## tetragonal ordered In$_{0.5}$Al$_{0.5}$S (I4/mcm, No. 140), (100) slab, d$_{slab}$ = 11.7 Å
DFT-HSE06 results
calculated minimum direct band gap: 0.611 eV